Ni9In2Sb (space group P-3m1)
functional: AM05
remark: doubtful: it includes the strain energy of another functional's geometry
energy of formation: -0.1 eV/atom